intermetallic Y3ZnGa2 (No. 123)
functional: r2SCAN
electronic DOS in a window of about ±0.4 eV centered on the Fermi energy: 0.505 states/eV per atom

Ca3Au2Zn2Sb4 (P-3m1), +1.2% biaxial strain in the (0001) plane
functional: PBEsol
electronic DOS in a window of about ±0.4 eV centered on the Fermi energy: 0.141 states/eV per atom
total energy per atom referenced to zero strain: 2.813 meV atom⁻¹
half-trace of the in-plane stress tensor (compression negative): 1.572 GPa

B2NAs (P3m1)
functional: GFN1-xTB (tight binding)
remark: doubtful: it relaxed to a cell whose proportions differ from the given one's by over 8%
electronic DOS in a window of about ±0.4 eV centered on the Fermi energy: 0.216 states/eV per atom

zirconium tin selenide (ZrSn3Se8) (No. 8), lattice parameters set to ZrSn3S8 values
functional: LDA
electronic DOS in a window of about ±0.4 eV centered on the Fermi energy: 0.245 states/eV per atom

intermetallic Nb10Mo (No. 12), at a pressure of 4 GPa
functional: PBEsol
electronic DOS in a window of about ±0.4 eV centered on the Fermi energy: 1.245 states/eV per atom

niobium palladium silicide (NbPdSi) (No. 62)
functional: optB86b-vdW
electronic DOS in a window of about ±0.4 eV centered on the Fermi energy: 0.571 states/eV per atom

intermetallic Pd4NiAgIn6 (No. 139)
functional: AM05
electronic DOS in a window of about ±0.4 eV centered on the Fermi energy: 0.325 states/eV per atom

intermetallic Nb11Ru (No. 71)
functional: PBEsol
electronic DOS in a window of about ±0.4 eV centered on the Fermi energy: 1.088 states/eV per atom

intermetallic CoCu3In2 (No. 8)
functional: HSEsol
electronic DOS in a window of about ±0.4 eV centered on the Fermi energy: 0.267 states/eV per atom
spin polarization near the Fermi level: -15.87 %
largest atomic spin magnetic moment: 1.814 μ_B

As4MgS8 (No. 2)
functional: HLE17
electronic DOS in a window of about ±0.4 eV centered on the Fermi energy: 0.310 states/eV per atom

yttrium scandium hafnium nitride (YSc2Hf3N6) (No. 12), +2% (010) biaxial strain
functional: PBEsol
electronic DOS in a window of about ±0.4 eV centered on the Fermi energy: 0.244 states/eV per atom
total energy per atom referenced to zero strain: 14.38 meV atom⁻¹
half-trace of the in-plane stress tensor (compression negative): 9.710 GPa

hafnium platinum telluride (Hf3PtTe8) (No. 164)
functional: LDA
electronic DOS in a window of about ±0.4 eV centered on the Fermi energy: 0.302 states/eV per atom

Ni2SSe (No. 119)
functional: WC
electronic DOS in a window of about ±0.4 eV centered on the Fermi energy: 0.767 states/eV per atom
total-energy difference E − E(ordered P-4m2): 21.17 meV atom⁻¹

intermetallic HfNb3Co8Al4 (No. 221)
functional: r2SCAN
electronic DOS in a window of about ±0.4 eV centered on the Fermi energy: 0.318 states/eV per atom
spin polarization near the Fermi level: 84.82 %
largest atomic spin magnetic moment: 1.091 μ_B

Hf3Nb2O10 (R-3m)
functional: OFR2
remark: doubtful: the average over energy may be far from the value at the Fermi level itself, and can even change the other way
electronic DOS in a window of about ±0.4 eV centered on the Fermi energy: 0.624 states/eV per atom

intermetallic Pd12InSn2 (No. 87), lattice parameters set to Ag12InSn2 values
functional: WC
electronic DOS in a window of about ±0.4 eV centered on the Fermi energy: 0.765 states/eV per atom